Computed values

Within r2SCAN meta-GGA, BaLa<sub>2</sub>S<sub>4</sub> [I-42d, #122] is found to have a shear modulus of 32 GPa and a Young's modulus of elasticity of 81 GPa.
Within r2SCAN meta-GGA, Re<sub>4</sub>Si<sub>2</sub>Zr [Cmmm, #65] is found to have a shear modulus of 121.7 GPa and a Young's modulus of elasticity of 313 GPa.
Within r²SCAN+rVV10, NpTe<sub>2</sub> [P4/nmm, #129] is found to have a shear modulus of 23 GPa and a Young's modulus of elasticity of 62 GPa.
Within r²SCAN+U, A-site-ordered perovskite Al<sub>4</sub>Mn<sub>3</sub>O<sub>12</sub>Y is found to have a shear modulus of 149 GPa and a Young's modulus of elasticity of 368 GPa.
Within r2SCAN meta-GGA, HfOs<sub>2</sub> [Fd-3m, #227] is found to have a shear modulus of 94 GPa and a Young's modulus of elasticity of 254 GPa.
Within r2SCAN meta-GGA, Hf<sub>2</sub>PSeSi<sub>2</sub> [P4/nmm, #129] is found to have a shear modulus of 56 GPa and a Young's modulus of elasticity of 130 GPa.
Gd2HfOs6 [R-3m] was studied in r2SCAN meta-GGA, where its shear modulus equals 62 GPa and its Young's modulus of elasticity equals 172 GPa.
Within r2SCAN meta-GGA, CIrV<sub>3</sub> [Pm-3m, #221] is found to have a shear modulus of 58 GPa and a Young's modulus of elasticity of 162 GPa.
Within r2SCAN meta-GGA, NiPdSi [P-62m] is found to have a shear modulus of 70 GPa and a Young's modulus of elasticity of 188 GPa.
Fe2Be2Si [I4/mmm] (no spin) was studied in r2SCAN meta-GGA, where its shear modulus equals 121 GPa and its Young's modulus of elasticity equals 306 GPa.
BCuTi [Pnma, #62] was studied in r2SCAN meta-GGA, where its shear modulus equals 144 GPa and its Young's modulus of elasticity equals 350 GPa.
Hf<sub>2</sub>N<sub>4</sub>ScU [R3m, #160] was studied in r2SCAN meta-GGA, where its shear modulus equals 160 GPa and its Young's modulus of elasticity equals 389 GPa.
Within r2SCAN meta-GGA, AlCdLu [P6<sub>3</sub>mc, #186] (ISPIN = 1) is found to have a shear modulus of 55 GPa and a Young's modulus of elasticity of 132 GPa.
C<sub>2</sub>N<sub>2</sub>O<sub>2</sub>Sr [Fdd2, #43] was studied in r²SCAN+rVV10, where its shear modulus equals 19 GPa and its Young's modulus of elasticity equals 51 GPa.
MnO<sub>4</sub>Si [Cmmm, #65] was studied in r²SCAN+U, where its shear modulus equals 171 GPa and its Young's modulus of elasticity equals 427 GPa.
Within DFT (PBE), Cr<sub>3</sub>GeN [P-42<sub>1</sub>m, #113] is found to have a shear modulus of 99.4 GPa and a Young's modulus of elasticity of 252 GPa.
Within r2SCAN meta-GGA, CuGe<sub>3</sub>Na<sub>2</sub>Y<sub>3</sub> [Amm2, #38] is found to have a shear modulus of 42.9 GPa and a Young's modulus of elasticity of 102 GPa.
BeCaGe [P4/nmm, #129] was studied in DFT (PBE), where its shear modulus equals 43 GPa and its Young's modulus of elasticity equals 104 GPa.
Within DFT (PBE), Be<sub>2</sub>N<sub>2</sub>Ni [P-3m1, #164] is found to have a shear modulus of 113 GPa and a Young's modulus of elasticity of 288 GPa.
Gd2Au3Bi3 [Imm2] was studied in r2SCAN meta-GGA, where its shear modulus equals 25 GPa and its Young's modulus of elasticity equals 67 GPa.
Within DFT (PBE), Cr<sub>3</sub>Ge [Pm-3n, #223] is found to have a shear modulus of 132.8 GPa and a Young's modulus of elasticity of 334 GPa.
Within r2SCAN meta-GGA, Os3 Re1 Th2 [No. 38] is found to have a shear modulus of 39.3 GPa and a Young's modulus of elasticity of 111 GPa.
Within r2SCAN meta-GGA, Au<sub>2</sub>Bi<sub>3</sub>MgSn<sub>3</sub> [R3m, #160] is found to have a shear modulus of 11 GPa and a Young's modulus of elasticity of 30 GPa.
B<sub>6</sub>IrW<sub>2</sub> [R-3m, #166] was studied in r2SCAN meta-GGA, where its shear modulus equals 219.4 GPa and its Young's modulus of elasticity equals 535 GPa.
BFeTa [P-62m, #189] (ISPIN = 1) was studied in r2SCAN meta-GGA, where its shear modulus equals 191 GPa and its Young's modulus of elasticity equals 475 GPa.
BC<sub>2</sub>CrV<sub>2</sub> [Cmcm, #63] was studied in r2SCAN meta-GGA, where its shear modulus equals 196 GPa and its Young's modulus of elasticity equals 475 GPa.
Within r2SCAN meta-GGA, GdIn<sub>3</sub> [Pm-3m, #221] is found to have a shear modulus of 31 GPa and a Young's modulus of elasticity of 78 GPa.
Within DFT (PBE), GdMg<sub>3</sub> [Pm-3m, #221] is found to have a shear modulus of 16 GPa and a Young's modulus of elasticity of 42 GPa.
KNaO<sub>3</sub>Ti [C2/c, #15] was studied in r2SCAN meta-GGA, where its shear modulus equals 30.6 GPa and its Young's modulus of elasticity equals 80 GPa.
Within r2SCAN meta-GGA, CuEuSi [Pnma, #62] is found to have a shear modulus of 46 GPa and a Young's modulus of elasticity of 112 GPa.
Within r2SCAN meta-GGA, B<sub>4</sub>EuOs [Cmmm, #65] is found to have a shear modulus of 189 GPa and a Young's modulus of elasticity of 439 GPa.
Within r²SCAN+rVV10, KNbO<sub>8</sub>V<sub>2</sub> [Pnma, #62] is found to have a shear modulus of 21 GPa and a Young's modulus of elasticity of 53 GPa.